Simulation summary

Σ7 (111) twist grain boundary in diamond-cubic Si by HSE06 (remark: from thin grains and few k-points, so it can be tenths of an eV off; may depend on the cell's size) => theoretical E_gap 1.56 eV, topmost occupied level with respect to the bulk VBM 0.03 eV, lowest unoccupied state relative to the bulk CB minimum 0.44 eV